Calculated properties

In the lab, the (110) surface of AlSb (F-43m) shows an ionisation energy of 5.15 eV (single crystal, (110) face, photoelectric threshold). We ran GGA-PBEsol on a (110)-oriented surface of B3 aluminum antimonide (8.7 Å slab) and found that its valence band maximum below the vacuum level is 4.9 eV. When a (100)-oriented surface of hafnia (HfO$_2$) (P4$_2$/nmc) (10.8 Å slab) is calculated with LDA (remark: doubtful: the cells may differ in a second way, such as a distortion that only some of them made, so their differences needn't come from the stated change), the valence band maximum below the vacuum level is 6.0 eV. In the lab, GaN (P63mc) shows an ionisation energy of 7.5 eV (p-type; sum of electron affinity and band gap). We ran HSE06@PBE on a (10$\bar{1}$0)-oriented surface of wurtzite gallium nitride (P6$_3$mc) (8.3 Å slab) and found that its valence band maximum below the vacuum level is 6.5 eV. We ran vdW-DF-cx on an atomically thin sheet of Mo$_2$SeTe$_3$ (Pmn2$_1$) (2 layers thick) (remark: doubtful) and found that its valence band maximum below the vacuum level is 4.7 eV. We ran PBE+D3(BJ) on a sheet of In3Se2S (Cm) (2 layers) and found that its valence band maximum below the vacuum level is 5.8 eV. When the (100) surface of Cd5S3Te2 (I-4m2) (8.8 Å film) is calculated with PBE+D4, the valence band maximum below the vacuum level is 5.3 eV. When a (11$\bar{2}$0)-oriented surface of TiSiC$_2$ (R3m) (8.0 Å slab) is calculated with GGA-PBE, the valence band maximum below the vacuum level is 4.2 eV. When an atomically thin sheet of GeBi$_2$S$_2$Te$_2$ (R3m) (layer count 1) is calculated with rVV10 (remark: doubtful), the valence band maximum below the vacuum level is 5.8 eV.